Computed values

At the LDA (VWN) level, HfSiC2 in P3m1, trigonal shows a me* of 0.33 mₑ.